Calculated properties

[r2SCAN+rVV10] HgTe (mercury telluride) in Pnma: formation enthalpy = -0.1 eV/atom; vs observed: HgTe (F-43m): formation enthalpy -7.6 kcal/mol (298 K)